{"compound": "orthorhombic K5OIBr2", "space_group": "Immm, no. 71", "method": "r2SCAN+rVV10", "energy of formation [eV per atom]": -1.67}
{"compound": "AgMg2NpO6", "space_group": "R3", "method": "DFT (r2SCAN)", "energy of formation [eV per atom]": -2.35}
{"compound": "CsRb2UO4", "space_group": "C2/m", "method": "r2SCAN+U", "energy of formation [eV per atom]": -2.50}
{"compound": "orthorhombic Pt2InGe (platinum indium germanide)", "space_group": "Pbcm, no. 57", "method": "DFT (r2SCAN)", "energy of formation [eV per atom]": -0.57}
{"compound": "monoclinic Y6Pd2C (yttrium palladium carbide)", "space_group": "P21/c, no. 14", "method": "DFT (r2SCAN)", "energy of formation [eV per atom]": -0.55}
{"compound": "Ba2Co(BO3)2", "space_group": "C2/m", "method": "r2SCAN+U", "energy of formation [eV per atom]": -2.75}
{"compound": "Ba2CuAsO", "space_group": "P21/m", "method": "r2SCAN+rVV10", "energy of formation [eV per atom]": -1.62}
{"compound": "rhombohedral Ni3Ge2 (nickel germanide)", "space_group": "R-3m, no. 166", "method": "DFT (r2SCAN)", "energy of formation [eV per atom]": -0.26}
{"compound": "tetragonal LaPt2Si3 (lanthanum platinum silicide)", "space_group": "I4/mmm, no. 139", "method": "DFT (r2SCAN)", "energy of formation [eV per atom]": -0.91}
{"compound": "monoclinic (NO2)ClO4", "space_group": "C2/c, no. 15", "method": "r2SCAN+rVV10", "energy of formation [eV per atom]": -0.03, "measured": "formation enthalpy = 8.7 kcal/mol (solid, 298 K)"}
{"compound": "orthorhombic NaAg2(HF2)F2", "space_group": "Fmm2, no. 42", "method": "DFT (r2SCAN)", "energy of formation [eV per atom]": -1.70}
{"compound": "monoclinic intermetallic Ba6PtAg3", "space_group": "P21/c, no. 14", "method": "DFT (r2SCAN)", "energy of formation [eV per atom]": -0.34}
{"compound": "orthorhombic intermetallic Ba3Zn3Al", "space_group": "Cmcm, no. 63", "method": "DFT (r2SCAN)", "energy of formation [eV per atom]": -0.21}
{"compound": "Sr3GaSn3", "space_group": "C2/m", "method": "DFT (r2SCAN)", "energy of formation [eV per atom]": -0.68}
{"compound": "TaNiRh2", "space_group": "P4/mmm", "method": "DFT (r2SCAN)", "energy of formation [eV per atom]": -0.56}
{"compound": "MgMn5Cr(PO4)6", "space_group": "P1", "method": "r2SCAN+U", "energy of formation [eV per atom]": -2.41}